Task: estimate the hybrid DFT (HSE06) result for a Mo(i) center in wurtzite GaN (P63mc, #186) (charge +3, spin 3/2, about Cs symmetry, nucleus: Ga with 4 N at 1.91 to 2.02 Å, 2.81 Å from the atom with the most spin) (remark: the sign means little, as η is near 1).
Answer: ⁶⁹Ga quadrupole coupling constant 27.1 MHz and η 0.92

Q: What does r2SCAN on HSE06 geometries give for the Al(Ga)-Zn(Ga) associate in beta-Ga2O3 (C2/m, #12) (charge 0, spin 1/2, on the Ga site with 4 O at a mean 1.84 Å and the Ga site with 6 O at a mean 2.00 Å, about C1 symmetry, nucleus: Ga with 4 O at 1.83 to 1.87 Å, 3.26 Å from the atom with the most spin)?
A: The ⁶⁹Ga quadrupole coupling constant is 19.0 MHz and the N↑ − N↓ in the atom's Voronoi cell is -0.002 electrons.